Formula & Space group & Case & Theory & Total magnetic moment per atom [Bohr magnetons per atom] \\
\hline
(100)-oriented Pd$_{3}$Ni surface & I4/mmm & film 7.6 angstroms in thickness & r2SCAN & 0.5 \\
Tb$_{2}$Fe$_{2}$CSi$_{2}$ & C2/m & - & HSE06 & 1.8 \\